LAK predicts that Al9NiTi2Pt3 (space group R3) (remark: doubtful: it includes the strain energy of another functional's geometry) has a ΔH_mix relative to PtNiAl3 (P3m1) and PtTiAl3 (P3m1) of 64.94 meV/atom.